Computed values

LAK gives MgZn2-type KAg2 (structure optimized with r2SCAN) a specific Sharvin conductance, (0001) plane of 0.301 ×10¹⁵ S/m², a specific Sharvin conductance, (10-10) plane of 0.347 ×10¹⁵ S/m², a specific Sharvin conductance, (11-20) plane of 0.358 ×10¹⁵ S/m² and a specific Sharvin conductance, (10-11) plane of 0.383 ×10¹⁵ S/m². rev-vdW-DF2 gives the reaction AlH2* → AlH* + H* on Al-terminated Al3Ta(110) (remark: this method missed its lab check; the saddle has no imaginary mode on a rigid slab; the top lies below the separated reactants or products) a barrier height from the adsorbed reactant to the transition state of 0.44 eV. optB88-vdW//r2SCAN+rVV10 gives the reaction [C6H6N]* + Hf(NMe2)4 → NMe2* + [C6H6N]Hf(NMe2)3 (Hf(NMe2)4 = tetrakis(dimethylamido)hafnium) at a full inhibitor layer of aniline (bound by aniline → C6H6N* + ½ H2; 4.5 per nm²) on clean (100) surface of TiN (cell footprint 1.78 nm²) (remark: not checked against measurements; from a constrained structure, not a true saddle; its electronic state is in doubt) a ΔE‡ (from the adsorbed state) of 4.40 eV. HSE predicts that interstitial H in HfSiO4 (I41/amd) (net spin 0 μB at charge +1 and 1 μB at charge 0) (remark: one charge is never the lowest (negative U); from an extrapolated curve; such values missed their lab check) has an E_rel (q = 0, from the q = +1 geometry) of 3.41 eV.